Simulation summary

LaLuO3 (perovskite), orthorhombic Pnma film, (001) epitaxy, isotropic in-plane strain 0%, pseudocubic axes b ≥ a by DFT (LDA) (remark: not checked against measurements) → a-axis length 4.104 Å, lattice constant b 4.104 Å, lattice constant c 4.107 Å, formula-unit volume 69.16 Å3, mean angle subtended at a shared anion by adjacent octahedral cations 142.5 degrees, maximum deviation of the cell angles from 90° 1.7 degrees
wurtzite-structure Al0.67Sc0.33N with 8.33% of its cation sites occupied by Ga, (0001)-oriented film at +3% biaxial strain, single Al28Sc16Ga4N48 special quasirandom structure by DFT-r2SCAN (remark: not checked against measurements) → cell length a 3.367 Å, c 4.832 Å
rutile TiO2 with 1 Sc for Ti and 1 Sb for Ti in 8 formula units, lowest arrangement found, stress-free, space group C2/m, the ideal rutile cell's axes a ≤ b by DFT-PBEsol (remark: not checked against measurements) → a-axis length 4.635 Å, lattice constant b 4.635 Å, lattice constant c 3.006 Å, formula-unit volume 32.29 Å3, maximum deviation of the cell angles from 90° 0.3 degrees
wurtzite-structure Al0.75Sc0.25N with 8.33% of its cation sites occupied by B, (0001)-oriented film at -1% biaxial strain, single Al32Sc12B4N48 special quasirandom structure by DFT (LDA) (remark: not checked against measurements) → cell length a 3.154 Å, c 4.955 Å